First-principles data

Na2AgCuCl5 [Cmc21]
functional: r²SCAN+U
mean Bader effective charge Q_B of Na: 0.90 e
mean Bader effective charge Q_B of Ag: 0.72 e
mean Bader effective charge Q_B of Cu: 0.84 e
mean Bader effective charge Q_B of Cl: -0.67 e